When ordered Mo₀.₅W₀.₅O₂ in #187 is calculated with PBE+D3(BJ) (remark: doubtful: the cell and its end members may not have kept one structure), the alloy formation enthalpy from the P63/mmc parent compounds WO₂ and MoO₂ is 0.317 meV per atom.